First-principles data

| compound | space group | case | functional | remark | result |
|---|---|---|---|---|---|
| bare bixbyite In2O3(111) | - | surface In atom (bonded to 5 O, and to Cl of the adsorbate; 1.1 Å below the adsorbate-free surface's top heavy atom; one of 3 alike) beside reacted HfCl4 (split into Cl3Hf (on In and O) and Cl (on In)), coverage 0.56 per nm² | r2SCAN ΔSCF on r2SCAN+rVV10 geometries | its lab check passed, but had no case like this; its calibration, in a metal, may not carry over; other products may be lower | BE(In 3d5/2) relative to E_vac of the surface prior to adsorption (single-line experimental calibration) 449.84 eV |
| gaseous Te(NMe2) | - | name: (dimethylamido)tellurium | G0W0@ωB97X-D3(BJ)//ωB97X-D3(BJ) | not checked against measurements | negative of the energy of occupied level 13 relative to vacuum, counted from the highest, degenerate levels grouped 18.2 eV; negative of the energy of occupied level 14 relative to vacuum, counted from the highest, degenerate levels grouped 18.7 eV; negative of the energy of occupied level 15 relative to vacuum, counted from the highest, degenerate levels grouped 21.1 eV; negative of the energy of occupied level 16 relative to vacuum, counted from the highest, degenerate levels grouped 23.4 eV; negative of the energy of occupied level 17 relative to vacuum, counted from the highest, degenerate levels grouped 28.2 eV |
| CNH(a) → NH(a) + C(a) on the platinum (111) surface | - | - | rev-vdW-DF2 | this method missed its lab check; the saddle has no imaginary mode on a rigid slab; a much lower path may exist | activation energy (E_a) relative to the adsorbed reactant state 1.92 eV |
| non-crystalline La2Si2O7 | - | reaction Si-O + HF → Si-F + H-O of one molecule with one Si-O bond, at one 1.66 Å bond picked as typical, with the attacked Si bonded to 4 O, and the leaving O to 2 Si at an angle of 118° to the bond | rev-vdW-DF2 on r2SCAN+rVV10 geometries | not checked against measurements; a learned potential made the glass; other bonds change too; the search is unsure in glasses with a metal | pre-reactive complex energy relative to the separated reactants (free molecule and empty glass) 0.22 eV |
| the reaction MoOCl4* → MoCl4* + O* on Mo(321) precovered with 5.4 Si per nm² | - | 1.11 nm² cell | r2SCAN+rVV10//rev-vdW-DF2 | the same calculation in rev-vdW-DF2 missed its lab check on clean surfaces' barriers; it may split as it lands; the barrier may be too high, as the path starts above the reactants' lowest state; further bonds break past the saddle | activation energy (E_a) relative to the adsorbed reactant state 0.53 eV |
| hydroxylated α-Al2O3(0001) surface with 15.3 bridging OH groups per nm² | - | band of the antisymmetric C-H stretch of CH2 bonded to two C (mixed with the symmetric C-H stretch of CH3 bonded to C; one mode per cell) at the reacting site after the step O-H* + Ru(EtCp)2 → O-Ru(EtCp)* + EtCpH, 1.4 nm² cell | GGA-PBEsol | not checked against measurements; the product may have lower forms; rough, from few k-points | absolute IR intensity A per cell (E ∥ surface, both directions summed) 27 km/mol |
| cristobalite-like GeSe2 | No. 122 | interstitial P | G0W0@r2SCAN + r2SCAN+rVV10 relaxation energies | a lower state may be missing; the guest may have taken a host atom's site; a charge may not be stable; an unsure finite-size correction; not converged with the cell's size; not checked against measurements | charge-state transition level (3+/+) referenced to the VBM 0.10 eV |
| amorphous gallium zinc oxide with an atomic Ga:Zn ratio of 1:1 | - | O atom (bonded to 2 Ga and 1 Zn at 1.83 to 2.07 Å), defect-free, quenched sample 6 | HSE06 on r2SCAN geometries | such values missed their lab check; a learned potential made the glass | ¹⁷O quadrupole coupling constant (C_Q) 5.15 MHz |
| hydroxylated monoclinic ZrO2(-111), with 4.5 bridging OH per nm² | - | C atom (in C3H9NOZr; bonded to 3 H and N) of the adsorbed product of the step (O)2Zr(NEtMe)2* + H2O → (O)2Zr(NEtMe)(OH)* + HNEtMe (earlier: Zr(NEtMe)4 binds at O-H and loses NEtMe as HNEtMe, then the grafted group loses NEtMe as HNEtMe to another O-H), coverage 0.75 per nm² | HSE06 ΔSCF on r2SCAN+rVV10 geometries | its lab check passed, but had no case like this; the product may have lower forms | BE(C 1s) relative to E_vac of the surface prior to adsorption (single-line experimental calibration) 290.30 eV |
| Gd in place of Hf paired with a vacancy of O at the 180° domain wall on (100) in polar orthorhombic (Pca21) Hf0.5Zr0.5O2 | - | with the tetragonal pattern reversed and the polar layers in register, cations ordered in planes that alternate along c, charge +1, defect at (0, 0, 0) and (0.25, -0.25, 0.25) of the non-polar parent's cell, 3-fold O site, one defect per 51 Å² of wall | r2SCAN+rVV10 | not checked against measurements; uncorrected for its images' field, which can attract the wall | magnitude of the energy change of the defect from one domain to the other 0.008 eV |
| gas-phase reaction Cu(NEt2) → Cu + NEt2 | - | - | CCSD(T)//PBE0-D3(BJ) | not checked against measurements; the program warned about an electronic state | BDE_298 219.7 kJ/mol |
| ferroelectric o-phase (Pca21) HfO2 (001) layer between two grounded Ti-terminated TiN (111) contacts | - | 8 cation planes thick, rock-salt TiN strained to fit the film, abrupt single-domain model, polarization counted from cubic fluorite, with 1/2 O removed for each outermost cation at its top interface, polarized toward the top interface | PBEsol with a finer k-mesh on r2SCAN+rVV10 geometries | not checked against measurements; includes any change in the interface's reconstruction | uncorrected energy cost of removing oxygen from the stoichiometric interface, with O2 at 0 K as reference 5.22 eV per O removed |
| O interstitial near the amorphous ZrO2/amorphous Al2O3 interface | - | 1.2 Å into the amorphous Al2O3 from interface 2, bonded to 1 Al + 1 O + 1 Zr at charge 0, bonded to 2 Al + 1 Zr at charge -2, Fermi level at the VBM of amorphous ZrO2, against O2 molecules | r²SCAN | one site in one model; the defect moves or rebonds away from this site; not converged with the cell's size; its depth differs with its charge; not checked against measurements | ΔE_f, charge state -2 3.25 eV |
| V_Ga near the interface of pseudomorphic Al0.5Ga0.5N on GaN(0001) | - | 4.2 Å into the GaN from interface 2, the N face, (000-1), of GaN against Al0.5Ga0.5N, at a site bonded to 4 N | HISS | one site in one model; a broken-symmetry spin state; the same calculation in HSE06 missed its lab check | U_eff (q = 0) 0.55 eV |
| interfacial As dangling bond backed by two Ga and one Al, with H added, in Al2O3 on As-terminated GaAs(001) | - | 1.0 Å into the GaAs from interface 2, the lower As-terminated (001) face of GaAs against Al2O3 | HSE | one site in one model; shallow levels aren't counted; a lower structure may be missing | equilibrium charge state with E_F = E_VBM of GaAs 2 e; charge state with the lowest formation energy for E_F at the CBM of GaAs 0.00 e |
| Cl loss from adsorbed AlCl3 to give AlCl2* and Cl* on the Al/Rh termination of RhAl(110) in the presence of preadsorbed Rh (15.8 atoms nm⁻²) | - | 1.01 nm² cell | rev-vdW-DF2 | - | aluminum-chlorine distance in the activated complex (bond being broken) 2.51 angstrom; absolute value of the transition-state imaginary frequency, frozen slab 62 cm⁻¹; net QTAIM charge on the adsorbate in the transition state 0.23 e; change in forward activation energy on including zero-point energy -0.01 eV |
| ZrSiO4 | I41/amd | F on O's site next to interstitial H, charge -1, spin 1/2, about C1 symmetry, nucleus: Si with 1 H at 1.46 Å, 3 O at 1.65 to 1.68 Å and 1 F at 1.96 Å, 3.63 Å from the atom with the most spin | DD-PBE0 on HSE06 geometries | - | Voronoi spin population of the atom 0.010 electrons |
| ScAl7N8 | Cm | Ce on Al's site, an ordered alloy, on the 2a site with 4 N neighbours at a mean 1.91 Å | DD-RSH-CAM | not checked against measurements | emission linewidth at 300 K for hole capture by the 0 charge state 0.66 eV |
| sinoite (Si2N2O) | - | Mn dopant on a Si site, net spin 4 μB at charge -1 and 5 μB at charge -2 | HISS | such values missed their lab check | Franck–Condon energy E_FC in final charge state -1, from the ground-state geometry of initial charge state -2 1.14 eV; Huang–Rhys S of the final charge state -1 after a vertical transition at the geometry of charge state -2 23; effective phonon energy ħΩ in charge state -1, along the -1/-2 configuration coordinate 43 meV; Franck–Condon energy E_FC in final charge state -2, from the ground-state geometry of initial charge state -1 1.14 eV; Huang–Rhys S of the final charge state -2 after a vertical transition at the geometry of charge state -1 24; effective phonon energy ħΩ in charge state -2, along the -1/-2 configuration coordinate 40 meV |
| TaC | No. 225 | Ar trapped at a vacancy of Ta, Ar next to 6 C and 12 Ta | r²SCAN | rough, from a coarse k-mesh | Ω_rel 8.8 Å^3 |
| AlF3 | - | recoiling Al atom, α-AlF3 structure, bonded to 6 F, 176-atom cell at 0 K, kicked about 3° off [10-10], 40° from pointing at a bonded neighbour, on a line that passes 1.1 Å from the F atom 1.4 Å ahead | r2SCAN molecular dynamics | not checked against measurements | stored defect energy after relaxation (81 eV PKA) 7.59 eV; stored defect energy after relaxation (88.7 eV PKA) 11.89 eV |
| wurtzite GaN | No. 186 | Ge–Mn complex (Ge_Ga–Mn_Ga), charge 0, spin 5/2, about C1 symmetry, nucleus: N with 1 Ge at 1.83 Å, 2 Ga at 1.94 to 1.95 Å and 1 Mn at 2.11 Å, 2.11 Å from the atom with the most spin | PBEsol on HSE06 geometries | - | isotropic ¹⁴N hfcc 1.46 MHz; nitrogen-14 anisotropic hyperfine parameter (A∥ − a)/2 0.42 MHz; ¹⁴N quadrupole coupling constant e²qQ/h -1.74 MHz; Voronoi spin population of the atom 0.082 electrons |
| rhombohedral LaAlO3 | No. 167 | Hf–N complex (Hf_Al–N_O), charge +2, C1 symmetry | HSE06 at r2SCAN's lattice | - | bond length r(N–O) in the defect centre 1.504 angstrom |
| gas-phase dissociation IrCp(OH2) → Ir(OH2) + Cp | - | - | CCSD(T)//ωB97X-D3(BJ) | not checked against measurements; includes a large, rough spin-orbit shift; a ground state's spin is unsure | bond dissociation energy (BDE) at 0 K 3.59 eV |